Calculated properties

crystal	functional	remark	result
NbPd3 on InAlAs2(110)	r²SCAN with HSE06 band edges	this method failed its lab check	Schottky barrier Φ$_{n}$ 0.41 eV; Schottky barrier Φ$_{p}$ 0.95 eV
C2/m CuAl(001) on Pnnm In4Se3(010)	r²SCAN+rVV10	-	smallest cross-interface atomic separation 2.44 Å; interfacial dipole shift 0.08 eV
P4mm PbTiO3(100) on F-43m AgI(110)	r²SCAN+rVV10	-	W$_{sep}$ 0.34 J m-2; smallest cross-interface atomic separation 2.35 Å; interfacial dipole shift -0.87 eV
interface of LaInO$_{3}$ with PbHfO$_{3}$, (001) orientation, at the in-plane lattice constant of LaInO$_{3}$	a dielectric-dependent hybrid + SOC	-	valence band discontinuity ΔE$_{v}$ (positive if higher in the first layer) -0.651 eV; calculated band gap of the first layer 4.780 eV; calculated band gap of the second layer 3.333 eV
Fm-3m CaF2(110) on Im-3m Nb(110)	r²SCAN+rVV10	an idealized interface; this method failed its lab check	inverse interfacial capacitance density at fixed ionic positions -0.1 m²/F; extra SiO₂-equivalent thickness with electronic screening only 0.0 Å
Fm-3m HfO$_{2}$(110)/Fm-3m Na$_{2}$Te(110) interface	r²SCAN+rVV10 with HSE06 band edges	-	valence band discontinuity ΔE$_{v}$ (positive if higher in the film) -1.85 eV; conduction band discontinuity ΔE$_{c}$ (positive if higher in the film) 0.86 eV
Fm-3m NbN(100) on C2/m As2Te3(001)	r²SCAN+rVV10 with HSE06 band edges	this method failed a lab check: a barrier's change between two metals on one substrate	Schottky barrier Φ$_{n}$ 0.24 eV; Schottky barrier Φ$_{p}$ 0.42 eV
Pnma LaAsTe(001) on R-3m CaCN2(01-12)	r²SCAN+rVV10	-	W$_{sep}$ 0.66 J m-2; smallest cross-interface atomic separation 2.59 Å; interfacial dipole shift 0.98 eV
Mo$_{8}$P$_{5}$/Ge(001)	r²SCAN with HSE06 band edges	this method failed its lab check	Schottky barrier Φ$_{n}$ 0.75 eV; Schottky barrier Φ$_{p}$ -0.10 eV
I-42d ZnGeAs$_{2}$(100)/F-43m AlP(100) interface, coincidence cell 2	DFT-HSE06	not checked against measurements	valence band discontinuity ΔE$_{v}$ (positive if higher in the film) 1.10 eV; conduction band discontinuity ΔE$_{c}$ (positive if higher in the film) -0.11 eV
Fm-3m Mg$_{2}$Sn(111)/R-3m B$_{6}$O(0001) stack	r²SCAN+rVV10	-	W$_{sep}$ 1.80 J m-2; smallest cross-interface atomic separation 2.22 Å; interfacial dipole shift -2.07 eV
Fm-3m Pt(110)/R-3m KTbS$_{2}$(10-14) stack	r²SCAN+rVV10	-	smallest cross-interface atomic separation 2.35 Å; interfacial dipole shift 1.89 eV